K₄Ru₂OCl₁₀ [I4/mmm], Se_Cl center (1-fold site), 1 in every 20 substituted by GW (G0W0 from r2SCAN) -> calculated largest energy gap near the Fermi level 1.444 eV, calculated HOMO-LUMO gap 1.444 eV
Zr₈ZnN₄ [P-1], neutral V_Zr center (site 2 of 2), 26 atoms per supercell, pure elements as reference by DFT (PBEsol) (remark: doubtful: it relaxed to a cell whose proportions differ from the given one's by over 8%) -> E_form 3.81 eV
ZrMoTe₄ [Cm] by hybrid DFT (HSE06) -> DOS near EF (about ±0.2 eV) 0.280 states/eV per atom
Mg3Y4Bi [R-3m], (11-20) surface, 5.3 Å film by HSE12s -> DOS near EF (about ±0.2 eV) 0.940 states/eV per atom
kotulskite (PdTe) [P6₃/mmc], Bi_Pd center, Bi doping level: 12.5% by DFT (r2SCAN) -> DOS near EF (about ±0.4 eV) 0.536 states/eV per atom
BaCaPb₄ [Pnma] by DFT (PBEsol) -> DOS near EF (about ±0.4 eV) 0.516 states/eV per atom
Ti₂Ir₂Co₂ZnAl [P-4m2], neutral Al_Ti center (site 1 of 2), 32 atoms per supercell, pure elements as reference by DFT (PBEsol) -> E_form 0.20 eV
Zr₄Pt₂NiPd [Pm] by LAK (remark: doubtful: it includes the strain energy of another functional's geometry) -> formation energy -0.83 eV per atom
Au₄Ag₃Sn₂ (100) surface [C2/m], d_slab = 4.4 Å by DFT (r2SCAN) -> surface energy 0.76 J m⁻²
GeSeTe [Pmm2], 2D slab, layer count 5 by HSE06+D3(BJ) -> calculated bandgap 0.00 eV
CdHg₂S₃ [Cc], Se_S center (site 3 of 3), 1 in every 18 substituted by WC -> calculated HOMO-LUMO gap 0.037 eV
Fe₂Al₃ [I4/mmm] by DFT (r2SCAN) -> DOS near EF (about ±0.2 eV) 0.853 states/eV per atom, highest spin moment of any atom 0.034 Bohr magnetons